Calculated properties

tetragonal CaPd₂PAs (space group I4mm, #107)
functional: HSE06
density of electronic states g(E) within roughly 0.4 eV on either side of the Fermi level: 0.309 states/eV per atom

monoclinic Hf₄Nb₂Al₃C₃ (space group C2/c, #15), neutral C on the Al site (site 1 of 2), 24-atom cell
functional: OFR2
density of electronic states g(E) within roughly 0.4 eV on either side of the Fermi level: 0.366 states/eV per atom

Y4GeBiSe2 (space group P2/m), Sn substituting for Bi, 1 in 4
functional: HSE06
density of electronic states g(E) within roughly 0.4 eV on either side of the Fermi level: 0.209 states/eV per atom

cubic ZrRhZnIn (space group F-43m, #216), Ta-for-Zr substitution, 1 in 8
functional: PBEsol
density of electronic states g(E) within roughly 0.4 eV on either side of the Fermi level: 0.319 states/eV per atom

hexagonal HfTa₃C₂ (space group P6₃/mmc, #194), neutral Hf-site vacancy, 48-atom cell
functional: PBEsol
density of electronic states g(E) within roughly 0.4 eV on either side of the Fermi level: 0.553 states/eV per atom

MgCu2O3 (space group Pmmn), P substituting for Mg, 1 in 8
functional: PBEsol
density of electronic states g(E) within roughly 0.4 eV on either side of the Fermi level: 0.435 states/eV per atom

MnSnIn4S8 (space group R3m), neutral S vacancy (next to 3 In and 1 Sn), 28-atom cell
functional: PBEsol
remark: not the ground state
density of electronic states g(E) within roughly 0.4 eV on either side of the Fermi level: 0.276 states/eV per atom
spin polarization near EF: -26.48 %
cell spin magnetic moment: 4.742 μB
largest local magnetic moment (spin contribution): 3.577 μB

PdSe2 (space group Pa-3)
functional: r2SCAN
density of electronic states g(E) within roughly 0.4 eV on either side of the Fermi level: 0.576 states/eV per atom